Calculated properties

DFT (r2SCAN) run on low-density a-InGaZnO₄ (ρ = 5.24 g/cm³), O atom (bonded to 1 In, 1 Ga and 1 Zn; 3.84 Å from the defect) at interstitial H (charge -1; as H on metal; nearest metals In at 1.8 Å, Zn at 2.0 Å, Zn at 2.4 Å, Zn at 2.5 Å and In at 3.2 Å) (remark: such values missed their lab check; a learned potential made the glass; usually not the lowest form at this charge) finished: ¹⁷O quadrupolar coupling constant C_Q = 4.78 MHz, quadrupolar asymmetry = 0.49